First-principles data

When 3C-SiC (space group F-43m) doped with 1.5×10²¹ cm⁻³ Sb occupying 3.12% of the Si sites (neutral dopants arranged periodically, fixed undoped r2SCAN cell, without spin-orbit interaction) is calculated with LAK on r2SCAN geometries (remark: not checked against measurements), the free electrons per dopant is 1. We ran optB88-vdW//rev-vdW-DF2 on the (011) facet of Rh2Si in Pnma (outer planes as cut: Rh2/Rh2/Rh2/Rh2 at depths of 0.0/0.9/1.3/2.2 Å, axes: 5.5 × 3.9 × 7.4 Å) (remark: not checked against measurements) and found that its surface energy σ (at mid-range chemical potentials) is 3.09 J/m2. We ran r2SCAN on r2SCAN+rVV10 geometries on a C atom (bonded to 3 C and Ru; one of 2 alike) of intact adsorbed tricarbonyl(2,3-dimethylbutadiene)ruthenium on Mo(110) with half a monolayer of O adsorbed at three-fold hollows in a (2×1) pattern (surface coverage 0.89 nm⁻²) (remark: at best metastable, as a reacted form is lower) and found that its atoms-in-molecules (AIM) charge on C in the ground state is -0.10 e, its net Bader charge of the core-ionized carbon atom, core-hole charge included is -1.21 e and its ΔN_Bader of the adsorbate (core-hole state minus ground state, overestimates charge transfer) is 0.82. When the reaction AlCl3* → AlCl2* + Cl* on Al-terminated θ-CuAl2(001) precovered with 21.9 Cu per nm² (1.46 nm² cell) is calculated with rev-vdW-DF2 (remark: this method missed its lab check on clean surfaces' barriers; the layer has a lower arrangement that the search missed; the barrier may be too high, as the path starts above the reactants' lowest state; the saddle has no imaginary mode on a rigid slab; the surface itself rearranges; counts from the reactant's rearranged layer; the top may be too high, as its layer is in a higher form than the reactant's; the layer is metastable; the saddle is mainly another motion than the bond's breaking), the TS energy vs. gas-phase reactant is -1.78 eV and the ΔΔE_TS (covered − clean, each vs. gas phase) is -0.23 eV. We ran LAK on r2SCAN geometries on a Zn atom (bonded to 5 O; 2.64 Å from the defect) at interstitial H (charge +1; as a hydroxyl; nearest metals Ga at 2.3 Å, Zn at 2.4 Å, Zn at 2.6 Å, In at 2.8 Å and In at 2.8 Å) in am-InGaZnO4 (remark: such values missed their lab check; a learned potential made the glass; includes a lasting rearrangement of the glass) and found that its ⁶⁷Zn quadrupole coupling constant (C_Q) is 16.2 MHz. We ran r2SCAN ΔSCF on r2SCAN+rVV10 geometries on a surface O atom (bonded to 2 Si; 1.9 Å below the surface's top heavy atom; one of 4 alike) of (101) facet of SiO2 in the α-cristobalite phase capped with 4.9 Cl per nm² (remark: its lab check passed, but had no case like this) and found that its oxygen 1s ionisation energy referred to the vacuum level and calibrated against one measured line is 538.50 eV, its O 1s relative binding energy (substrate line set to zero) is 0.04 eV, its O 1s CLS in the initial-state approximation, relative to the substrate peak is -0.07 eV and its core-hole screening contribution to the O 1s BE shift relative to the substrate signal is 0.11 eV. When an In atom (bonded to 5 O at 2.12 to 2.19 Å and 1 F at 2.36 Å; bonded to the added F; 1.8 Å into the amorphous InGaZnO4 from the interface) at an O vacancy with added 2 F (charge 0; 1.5 Å into the amorphous InGaZnO4 from the interface) in a stack of amorphous SiO2 on amorphous InGaZnO4 (model 2) is calculated with r2SCAN ΔSCF on HSE06 geometries (remark: atoms' shifts narrowly missed their lab check; one small model of the interface; includes a wider rearrangement of the stack), the XPS binding-energy shift of In 3d from the same atom's defect-free value is 0.64 eV. When substitutional W on the Pd site in amorphous Pd78Cu6Si16 (mean value over the sites sampled) is calculated with r2SCAN (remark: not checked against measurements; a learned potential made the glass; sites were chosen for an easy hop of the host's atom), the Em into a neighbouring V_Pd is 0.55 eV. When N on Si's site next to a vacancy of Si in diamond cubic Si in Fd-3m (net spin 1 μB at charge 0 and 0 μB at charge -1) is calculated with HISS (remark: the spin is unsure; such barriers missed their lab check, and real ones can be far lower), the classical electron trapping barrier from configuration-coordinate potential energy curves, defect charge 0 before capture is 0.01 eV and the Marcus barrier for electron capture in charge state 0 is 0.00 eV. We ran r2SCAN+rVV10 on MoO2Cl2 adsorbed on a full inhibitor layer of CF3COOH (bound by CF3COOH + NH2* → C2O2F3* + NH3; 3.4 per nm²) on amorphous Si3N4, surface groups: 4.3 NH2/nm² + 4.3 NH/nm² (slab cell with a surface area of 1.16 nm²) (remark: one patch of a glass that a learned potential made; the slab has a lower form) and found that its shortest O–H distance between the molecule and the surface (O in the molecule, H in the surface) is 2.02 Å, its shortest Mo–N distance between the molecule and the surface (Mo in the molecule, N in the surface) is 2.36 Å, its z-position of the precursor Mo relative to the top heavy atom of the undisturbed layer is -2.1 Å and its Q_Bader(adsorbate) is -0.12 e. We ran r2SCAN with HSE06 band edges on Se on O's site in rutile TiO2 in P42/mnm (remark: the host's gap is unsure) and found that its (0/4+) defect level above the top of the valence band is 2.26 eV and its (0/4+) defect level below the bottom of the conduction band is 1.12 eV. When 3C-SiC (F-43m) with In on 3.7% of the Si sites (1.8×10²¹ cm⁻³) (periodic array of neutral dopants, at the undoped r2SCAN lattice, no spin-orbit coupling) is calculated with HSE06 on r2SCAN geometries (remark: not checked against measurements; its carriers are neither clearly free nor bound; the valence band edge is ill-defined), the doping-induced shift of the lowest level of the split valence band edge (minority spin) is -0.268 eV, the minority-spin spectral weight carried by the lowest level arising from the splitting of the valence band maximum (VBM) is 58 %, the ΔE on doping, 2nd-lowest split VBM level (minority spin) is 0.686 eV and the spectral weight of the second-lowest VBM-derived level (minority spin) is 38 %. We ran PBEsol on rescaled r2SCAN geometries on decohesion at a (111) layer of aluminum atoms substituting for copper in Cu in Fm-3m (Γ_Al = 4.52 nm⁻² (1 per 4 primitive 2D cells), cell charge q = 0, cleaved between atomic planes spaced by 2.06 Å) (remark: the same calculation in r2SCAN missed its lab check) and found that its change in relaxed cleavage energy per aluminum atom (energy of segregation from the crystal to the cleaved surface, negative means embrittlement) is -0.25 eV and its relative shift of the relaxed separation work from the pure-crystal value is -5.4 %. We ran HSE06-D3(BJ)//r2SCAN+rVV10 on the reaction ZnBr* + F* → Zn vacancy + ZnFBr(g) at a top Zn atom (originally bonded to 4 F and 1 O) on fluorinated w-ZnO(10-10) (11.9 F/nm²) (A = 1.34 nm² per surface cell) (remark: not checked against measurements; the surface is metastable, as it has a lower form) and found that its energy change on desorption of the etch product is 2.60 eV. When the reaction CH4* → CH3* + H* on Ir(111) precovered with 7.8 CH3 per nm² (1.03 nm² cell) is calculated with rev-vdW-DF2 (remark: this method missed its lab check on clean surfaces' barriers; the barrier may be too high, as the path starts above the reactants' lowest state), the Ea from the adsorbed reactant is 1.79 eV, the reverse barrier height, Eb,rev, from products at infinite separation on the surface is 0.68 eV, the TS energy vs. gas-phase reactant is 1.67 eV and the ΔΔE_TS (covered − clean, each vs. gas phase) is 1.23 eV. We ran PBEsol on strontium-doped tetragonal HfO2 (space group P42/nmc) with Sr on 3.12% of its cation sites and compensating vacancies on 1.56% of its O sites (zero stress, one Hf31SrO63 special quasirandom structure (SQS)) (remark: the same calculation in r2SCAN+rVV10 missed its lab check; the tetragonal cell is distorted, and is tetragonal only on average) and found that its relative energy with respect to the ferroelectric Pca2_1 phase is 39.4 meV per formula unit.